r2SCAN run on BeLiB (space group Pnma, no. 62) finished: magnetic moment = 0.00 μB per atom
r2SCAN+rVV10 run on RaLiI3 (space group Cmcm, no. 63) finished: cell volume per atom = 37.4 Å^3/atom
r2SCAN run on Cu2Ge (space group P4/nmm, no. 129) finished: cell volume per atom = 13.6 Å^3/atom
a learned potential, quasi-harmonic to first order, on a structure that the potential relaxed and DFT didn't run on PdFe3LiP12 (space group R-3, no. 148) finished: mean linear thermal expansivity at 300 K calculated with a machine-learned force field (MLFF) = 7.8 ×10⁻⁶ K⁻¹, mean α_L (ML potential, 300–1000 K) = 8.8 ×10⁻⁶ K⁻¹, MLIP-predicted mode-averaged Gruneisen parameter at T = 300 K = 1.42, thermal pressure coefficient at 300 K from a machine-learning potential = 3.46 MPa/K, MLIP-predicted coefficient of thermal expansion α_a at 300 K = 8.3 ×10⁻⁶ K⁻¹, linear thermal expansion coefficient along the b axis at 300 K from a machine-learned potential = 8.3 ×10⁻⁶ K⁻¹